First-principles data

reaction cyclo[CH2CH2CHCHCH]* → CpH* + H* on Si-terminated hexagonal MoSi2(10-11) by rev-vdW-DF2 (remark: this method missed its lab check) => activation energy from the adsorbed reactant 0.98 eV